formula; symmetry; case; theory; remark; result
In2Ga2AlSb5; R3m; -; MS2; -; computed electronic band gap 0.00 eV
LuScAl2O6; R3; -; DFT (r2SCAN); -; static dielectric constant ε0 15.2
orthorhombic Cd₄HgSe₂Te₃; Imm2; -; DFT (PBEsol); -; E_form -0.40 eV per atom
tetragonal YFe₂Si₂; I4/mmm; -; DFT (PBEsol); -; mean atomic volume 14.5 Å³/atom
hexagonal MgAu₂Al; P6₃/mmc; -; r²SCAN+SOC; -; E_form -0.56 eV per atom
rhombohedral InGa₅BAs₇; R3m; [0001] axis strained uniaxially by +1.5%; hybrid DFT (HSE06); -; "E(ε) − E(0) 2.309 meV/atom; uniaxial stress (+ tensile, − compressive) 2.230 GPa"
tetragonal ordered TiGa₀.₂Al₀.₈; P4/mmm; -; hybrid DFT (HSE06); -; electronic DOS in a window of about ±0.2 eV centered on the Fermi energy 0.569 states/eV per atom
tetragonal VNO₅; P4/nmm; -; rVV10; doubtful: two programs disagree under rVV10; conduction-band effective mass 1.54 m_e
Ba4Sb3AsO14; C2/m; -; DFT (PBEsol); -; E_form -2.05 eV per atom
cubic AgInC₄N₄; P4̄3m; under 1.5 GPa pressure; DFT (r2SCAN); -; "minimum optical phonon frequency ω_min at the Γ point (imaginary modes negative) -51.69 cm-1; relative permittivity εr (electronic contribution, averaged over directions) 2.249; n_avg (long-wavelength limit, mean over directions) 1.500; Δn (ne − no) 0.000"
tetragonal barium thioaluminate; I422; -; DFT (PBEsol); -; "C33 107.4 GPa; C44 21.41 GPa; ν_VRH 0.257; vL (polycrystal) 4.595 km/s; aggregate shear-wave velocity VS 2.628 km/s; ΘD (elastic) 298.6 K"
rhombohedral Ca₂PCl; R3̄m; -; HSE06@PBE; -; computed electronic band gap 2.32 eV
BaPdSi3; Fmm2; -; HISS; -; computed electronic band gap 0.00 eV
tetragonal TaMoW₆; P4/mmm; -; DFT (PBEsol); -; "minimum optical phonon frequency ω_min at the Γ point (imaginary modes negative) 130.6 cm-1; phonon-limited basal-plane resistivity at room temperature 5.298 μΩ-cm; e-ph resistivity at room temperature (I ∥ c) 5.480 μΩ-cm; e-ph coupling constant 0.207; average distance an electron travels between collisions at room temperature 21.39 nm"
trigonal InSiCN; P3m1; -; PET-OMAD-S (machine-learned potential); -; bulk modulus 169 GPa
monoclinic PoTeSe₄; P2/m; strained +1.8% in shear between [100] and [010]; PET-MAD-S 1.6+D3(BJ) (machine-learned potential); without LO-TO splitting; highest-frequency Γ mode without LO–TO splitting 223 cm-1
trigonal Y₂ZrAg₃; P3̄m1; -; hybrid DFT (HSE06); -; mean atomic volume 22.9 Å³/atom
Sc2GeSe; P63/mmc; -; hybrid DFT (HSE06); -; mean atomic volume 21.1 Å³/atom
trigonal Hf₃ZrC₂S₂; P3m1; -; DFT (PBEsol); -; "electronic DOS in a window of about ±0.2 eV centered on the Fermi energy 0.186 states/eV per atom; isotropic shear modulus μ (Hill approximation) 132.6 GPa; VRH Young's modulus 322.1 GPa; C11 336.3 GPa; C12 98.27 GPa; C13 118.7 GPa"
tetradymite-type Sb₂SeTe₂; -; strained +4.5% in shear between [11̄00] and [0001]; HSE06+D3(BJ); -; "E(ε) − E(0) 5.557 meV/atom; shearing stress 1.197 GPa"
monoclinic AuAsSe; Cm; -; r²SCAN+D3(BJ); -; minimum optical phonon frequency ω_min at the Γ point (imaginary modes negative) 64.64 cm-1
tetragonal CaSn₂Sb; P4/mmm; biaxially strained by -4.5% in the (001) plane, cell otherwise fixed; DFT (r2SCAN); without LO-TO splitting; highest-frequency Γ mode without LO–TO splitting 217 cm-1
orthorhombic Hf₅ZrGa₂N₂; Amm2; -; vdW-DF3-opt1; -; electronic DOS in a window of about ±0.2 eV centered on the Fermi energy 0.513 states/eV per atom
Zr8CuRuRh2; I4/mmm; -; hybrid DFT (HSE06); -; "electronic DOS in a window of about ±0.4 eV centered on the Fermi energy 0.554 states/eV per atom; largest normal-mode wavenumber at the simulation cell's Brillouin-zone center 234.5 cm-1; energy relative to the composition-weighted average of Zr₄RuRh and Zr₄CuRh in their P4/mmm forms 6.358 meV/atom"